First-principles data

monoclinic Nb₂Se (100) on top of orthorhombic lanthanum indate (001), fit 2 was studied in r²SCAN+rVV10 with HSE06 band edges (remark: this method failed a lab check: a barrier's change between two metals on one substrate), where its electron barrier height equals 1.08 eV and its hole barrier height equals 3.27 eV.
Pm-3m ScAl3(110) on P42/nmc HfO2(100), fit 2 was studied in r²SCAN+rVV10 with HSE06 band edges (remark: this method failed a lab check: a barrier's change between two metals on one substrate), where its electron barrier height equals 1.37 eV and its hole barrier height equals 4.93 eV.
Within r²SCAN with HSE06 band edges, titanium nitride/indium phosphide (110) (remark: this method failed a lab check: a barrier's change between two contacts on one III–V crystal; this method failed a lab check: a barrier's change between two nitrides or other such compounds on Si or Ge) is found to have an electron barrier height of 0.249 eV and a hole barrier height of 1.09 eV.
Within r²SCAN+rVV10 with HSE06 band edges, a cobalt (0001)/A-type sesquioxide-structured lanthanum oxide (0001) stack is found to have an electron barrier height of 1.88 eV.
Within r²SCAN+rVV10 with HSE06 band edges, face-centered cubic aluminum (100) on top of monoclinic zirconium triselenide (001) (remark: this method failed a lab check: a barrier's change between two metals on one substrate) is found to have an electron barrier height of 0.0609 eV and a hole barrier height of 0.886 eV.
Pm-3n Nb3Au(111) on R-3m NiBr2(0001) was studied in r²SCAN+rVV10 with HSE06 band edges (remark: this method failed a lab check: a barrier's change between two metals on one substrate), where its electron barrier height equals 1.05 eV and its hole barrier height equals 2.23 eV.
hexagonal titanium diboride (0001) on top of trigonal CaCd₂As₂ (0001) was studied in r²SCAN+rVV10 with HSE06 band edges (remark: this method failed a lab check: a barrier's change between two metals on one substrate), where its electron barrier height equals 0.341 eV and its hole barrier height equals 0.564 eV.
monolayer PtS2 on Pd(100) was studied in r²SCAN+rVV10 with HSE06 band edges (remark: this method failed a lab check: a barrier's change between two contacts, against spectra), where its electron barrier height equals 1.22 eV and its hole barrier height equals 1.43 eV.
Within r²SCAN+rVV10 with HSE06 band edges, L12 trinickel silicide (110) on top of γ-Mg₂GeO₄ (110) (remark: this method failed a lab check: a barrier's change between two metals on one substrate) is found to have an electron barrier height of 1.81 eV and a hole barrier height of 3.43 eV.
Within r²SCAN+rVV10 with HSE06 band edges, face-centered cubic rhodium (110) on top of cubic gallium antimonide (110), fit 2 (remark: this method failed a lab check: a barrier's change between two metals on one substrate) is found to have an electron barrier height of 0.510 eV and a hole barrier height of 0.105 eV.
Within r²SCAN+rVV10 with HSE06 band edges, Fm-3m ScSe(100) on P63cm YInO3(10-10) (remark: this method failed a lab check: a barrier's change between two metals on one substrate) is found to have an electron barrier height of -0.0647 eV and a hole barrier height of 3.64 eV.
orthorhombic scandium monogermanide (010) on top of tetragonal BST50 (110) [perovskite (100)] was studied in r²SCAN+rVV10 with HSE06 band edges (remark: this method failed a lab check: a barrier's change between two metals on one substrate), where its electron barrier height equals 0.121 eV and its hole barrier height equals 3.18 eV.
Within r²SCAN with hybrid band edges, amorphous Al0.7La0.3O0.91N0.39 on GaN (remark: a learned potential made the glass; this method failed a lab check: barrier for electrons) is found to have a conduction band discontinuity (Al₀.₇La₀.₃O₀.₉₁N₀.₃₉ relative to GaN) of 1.73 eV.
Within r²SCAN+rVV10 with HSE06 band edges, P63/mmc Hf3Al3C5(0001) on F-43m CdS(110) (remark: this method failed a lab check: a barrier's change between two metals on one substrate) is found to have an electron barrier height of 0.222 eV and a hole barrier height of 1.89 eV.
cubic iridium (110) on top of cubic lanthanum oxide (110) was studied in r²SCAN+rVV10 with HSE06 band edges (remark: this method failed a lab check: a barrier's change between two metals on one substrate), where its electron barrier height equals 2.02 eV and its hole barrier height equals 2.89 eV.
face-centered cubic platinum (111) on top of cubic zinc aluminate (111), fit 2 was studied in r²SCAN+rVV10 with HSE06 band edges (remark: this method failed a lab check: a barrier's change between two metals on one substrate), where its electron barrier height equals 3.19 eV and its hole barrier height equals 2.85 eV.
Within r²SCAN+rVV10 with HSE06 band edges, face-centered cubic gold (111) on top of inverse perovskite potassium auride oxide (110) (remark: this method failed a lab check: a barrier's change between two metals on one substrate) is found to have an electron barrier height of 0.903 eV and a hole barrier height of 0.505 eV.
a gold (111)/zabuyelite-structured lithium carbonate (001) stack was studied in r²SCAN+rVV10 with HSE06 band edges, where its electron barrier height equals 4.61 eV.
hexagonal tungsten carbide (112̄0) on top of monoclinic AlGa₃N₄ (010) [wurtzite (11-20)] was studied in r²SCAN+rVV10 with HSE06 band edges (remark: this method failed a lab check: a barrier's change between two metals on one substrate), where its electron barrier height equals 0.554 eV and its hole barrier height equals 3.18 eV.
cubic cobalt monosilicide (110) on top of tetragonal BaZrN₂ (001), fit 2 was studied in r²SCAN+rVV10 with HSE06 band edges (remark: this method failed a lab check: a barrier's change between two metals on one substrate), where its electron barrier height equals 0.220 eV and its hole barrier height equals 1.76 eV.
tetragonal tin (110) on top of monoclinic boron carbide (010) was studied in r²SCAN+rVV10 with HSE06 band edges (remark: this method failed a lab check: a barrier's change between two metals on one substrate), where its electron barrier height equals 1.90 eV and its hole barrier height equals 1.88 eV.
ML zirconium nitride chloride on a rhodium (111) electrode was studied in r²SCAN+rVV10 with HSE06 band edges (remark: this method failed a lab check: a barrier's change between two contacts, against spectra), where its electron barrier height equals 0.190 eV and its hole barrier height equals 2.69 eV.
Within r²SCAN+rVV10 with HSE06 band edges, fcc copper (100) on top of cubic silver hexafluoroantimonate (110) (remark: this method failed a lab check: a barrier's change between two metals on one substrate) is found to have an electron barrier height of 1.16 eV and a hole barrier height of 2.17 eV.
hexagonal yttrium disilicide (101̄0) on top of tetragonal thorium oxysulfide (001) was studied in r²SCAN+rVV10 with HSE06 band edges (remark: this method failed a lab check: a barrier's change between two metals on one substrate), where its electron barrier height equals -0.0300 eV and its hole barrier height equals 1.88 eV.
Within r²SCAN+rVV10 with HSE06 band edges, cubic YPt₃ (111) on top of orthorhombic strontium zinc oxide (001) (remark: this method failed a lab check: a barrier's change between two metals on one substrate) is found to have an electron barrier height of 0.829 eV and a hole barrier height of 3.03 eV.
hexagonal magnesium (0001) on top of α-CaF₂ (111) was studied in r²SCAN+rVV10 with HSE06 band edges (remark: this method failed a lab check: a barrier's change between two metals on one substrate), where its electron barrier height equals 2.49 eV and its hole barrier height equals 7.00 eV.
Within r²SCAN+rVV10 with HSE06 band edges, an iron (110)/hafnium oxide (210) (polar orthorhombic hafnia type) stack is found to have an electron barrier height of 2.28 eV.
Within r²SCAN+rVV10 with HSE06 band edges, monolayer ZrSe2 on Pd(111) (remark: this method failed a lab check: a barrier's change between two contacts, against spectra) is found to have an electron barrier height of 0.436 eV and a hole barrier height of 0.606 eV.
monoclinic zirconium tritelluride (001) on top of tin selenide (010) (Cmcm) was studied in r²SCAN+rVV10 with HSE06 band edges (remark: this method failed a lab check: a barrier's change between two metals on one substrate), where its electron barrier height equals 0.570 eV and its hole barrier height equals -0.0810 eV.
Within r²SCAN+rVV10 with HSE06 band edges, orthorhombic titanium digermanide (010) on top of rhombohedral gallium oxide (0001) (remark: this method failed a lab check: a barrier's change between two metals on one substrate) is found to have an electron barrier height of 0.989 eV and a hole barrier height of 3.65 eV.
Within r²SCAN+rVV10 with HSE06 band edges, B2 NdZn (111) on top of hexagonal perovskite Ba₅Nb₄O₁₅ (0001) (remark: this method failed a lab check: a barrier's change between two metals on one substrate; 4f levels left out) is found to have an electron barrier height of 0.503 eV and a hole barrier height of 3.60 eV.
Within r²SCAN+rVV10 with HSE06 band edges, C2/m CuAl(001) on Pm-3m SrZrO3(110) (remark: this method failed a lab check: a barrier's change between two metals on one substrate) is found to have an electron barrier height of 0.683 eV and a hole barrier height of 4.17 eV.